First-principles data

DFT (PBE) predicts that ordered AlP0.25As0.75 (space group I-42m, no. 121) (remark: without LO-TO splitting) has a highest Γ-point phonon frequency of 396 cm-1.
PET-OMAD-S (machine-learned potential) gives ordered ZnTe0.25Se0.75 (space group P-43m, no. 215) a polycrystalline shear wave velocity of 2.216 km s⁻¹ and a Debye temperature derived from elastic moduli of 256.4 K.
DFT (PBEsol) predicts that AlBN2 (space group P3m1, no. 156) (-1.5% uniaxial strain along [1-100]) has an average lateral strain of 0.351 %.
DFT (PBEsol) gives TiNbCN (space group P4/mmm, no. 123) a D_calc of 6.790 g/cm3, a mean nearest-neighbor separation of 2.168 angstrom, a unit cell dimension a of 3.067 angstrom, a cell parameter along the c axis of 4.336 angstrom and a mean distance between the niobium site and the 6 closest atoms of 2.169 angstrom.
DFT (PBE) predicts that pyrite-type platinum diantimonide (space group Pa-3, no. 205) has a theoretical band gap of 0.00 eV. Experiment gives it a band gap of 0.11 eV (pyrite).
DFT (PBEsol) predicts that NaNCO (space group R3m) (at 4 GPa) has a theoretical direct gap E_g,dir of 4.672 eV.
PET-OMat-S (machine-learned potential) predicts that platinum (space group Fm-3m, no. 225) (-1.6% uniaxial strain along [110]) has an energy difference ΔE with respect to the unstrained lattice of 2.162 meV/atom and a uniaxial tensile stress (negative in compression) of -2.832 GPa.
r2SCAN meta-GGA predicts that A15 Nb3Sb has a ΔH_f of -0.37 eV/atom.